First-principles data

## O vacancy with added 2 F near the interface of nitrided SiO2 on the polar faces of 4H-SiC, 0.9 Å from interface 1 on the nitrided amorphous SiO2 side, Si face (0001) of 4H-SiC
r²SCAN results
remark: one site in one model; shallow levels aren't counted
stable charge across the gap of 4H-SiC: 0.00 e